Simulation summary

At the RPBE level, fcc Cu Σ7 (321)[$\bar{1}$11] symmetrical tilt boundary containing Co (A = 0.96 nm² per solute) (remark: the same calculation in r2SCAN missed its lab check) shows a segregation energy at the most stable site, relative to a substitutional site in bulk Cu (negative = favorable segregation) of -0.01 eV.